First-principles data

PBE+U gives Ni₂BO₃F in Pnma a ΔE_f of -2.08 eV atom⁻¹.

GW (G0W0@PBE) predicts that aluminum chloride (AlCl₃) in R3̄c has a calculated minimum direct energy gap of 5.460 eV.

As measured, Au (Fm-3m) has a bulk modulus of 173.2 GPa (298 K, isothermal). GGA-PBEsol predicts that gold (Au) has an incompressibility of 174 GPa.

GGA-PBEsol predicts that K₂AgCoF₆ in Fm3̄m has a total magnetic moment per atom of 0.34 μB per atom.